Calculated properties

O vacancy with added H and F near the a-SiO2/a-InGaZnO4 interface (model 2), a-SiO2 side of interface 1, d = 0.4 Å | DFT-r2SCAN (remark: one site in one model; includes a wider rearrangement of the stack; its depth differs with its charge; not checked against measurements) | passivation reaction energy, atom exchange with H2 and F2 molecules, negative for an exothermic reaction, with the Fermi level at mid-gap of amorphous InGaZnO4: -7.09 eV | passivation reaction energy (negative if exothermic) from HF (Fermi level at mid-gap of amorphous InGaZnO4): -4.27 eV
near-interface O vacancy with both H and F added, for a-HfO2 on a-InGa3Zn2O8, a-HfO2 side of interface 1, d = 0.2 Å | DFT-r2SCAN (remark: one site in one model; includes a wider rearrangement of the stack; a lower structure may be missing; not checked against measurements) | passivation reaction energy, atom exchange with H2 and F2 molecules, negative for an exothermic reaction, with the Fermi level at mid-gap of amorphous InGa3Zn2O8: -4.50 eV | passivation reaction energy (negative if exothermic) from HF (Fermi level at mid-gap of amorphous InGa3Zn2O8): -1.69 eV
near-interface O vacancy with both H and F added, for a-HfO2 on a-In3GaZn2O8, a-HfO2 side of interface 1, d = 0.1 Å | DFT-r2SCAN (remark: one site in one model; a lower structure may be missing; not checked against measurements) | passivation reaction energy, atom exchange with H2 and F2 molecules, negative for an exothermic reaction, with the Fermi level at mid-gap of amorphous In3GaZn2O8: -4.41 eV | passivation reaction energy (negative if exothermic) from HF (Fermi level at mid-gap of amorphous In3GaZn2O8): -1.59 eV
near-interface O vacancy with both H and F added, for a-HfO2 on a-InGaZn4O7, a-HfO2 side of interface 1, d = 0.2 Å | DFT-HSE06 (remark: one site in one model; the defect moves or rebonds away from this site; a lower structure may be missing; includes a wider rearrangement of the stack; not checked against measurements) | passivation reaction energy, atom exchange with H2 and F2 molecules, negative for an exothermic reaction, with the Fermi level at mid-gap of amorphous InGaZn4O7: -4.02 eV | passivation reaction energy (negative if exothermic) from HF (Fermi level at mid-gap of amorphous InGaZn4O7): -1.12 eV
O vacancy with added H and F near the interface of amorphous Al2O3 on bixbyite In2O3(001), a-Al2O3 side of interface 1, d = 0.1 Å | DFT-HSE06 (remark: one site in one model; a nearby site is lower; a lower state of another sort isn't counted; a lower structure may be missing; not checked against measurements) | passivation reaction energy (negative if exothermic) exchanging atoms with H2 molecules and F2 molecules (Fermi level at mid-gap of bixbyite In2O3): -5.05 eV | passivation reaction energy (negative if exothermic) from HF (Fermi level at mid-gap of bixbyite In2O3): -2.15 eV
near-interface O vacancy with both H and F added, for a-Al2O3 on a-InGaZnO4, a-InGaZnO4 side of interface 1, d = 6.4 Å | DFT-r2SCAN (remark: one site in one model; the defect moves or rebonds away from this site; a lower structure may be missing; not checked against measurements) | passivation reaction energy, atom exchange with H2 and F2 molecules, negative for an exothermic reaction, with the Fermi level at mid-gap of amorphous InGaZnO4: -3.83 eV | passivation reaction energy (negative if exothermic) from HF (Fermi level at mid-gap of amorphous InGaZnO4): -1.01 eV
near-interface O vacancy with both H and F added, for a-HfO2 on a-In2O3, a-HfO2 side of interface 1, d = 0.0 Å | HISS (remark: one site in one model; a lower structure may be missing; not checked against measurements) | passivation reaction energy, atom exchange with H2 and F2 molecules, negative for an exothermic reaction, with the Fermi level at mid-gap of amorphous In2O3: -6.01 eV | passivation reaction energy (negative if exothermic) from HF (Fermi level at mid-gap of amorphous In2O3): -2.97 eV